- Ni2PtF8 (space group C2/m), (110) surface, 10.8 Å film: r²SCAN (remark: not the ground state) magnetic moment 0.36 μB/atom